Computed values

NiMgF5 [C2/c, No. 15] by HSE06 → electronic permittivity 2.43, refractive index 1.56, birefringence 0.076, reflectance below the gap 0.048, electronic polarisability 6.19 Å³ per formula unit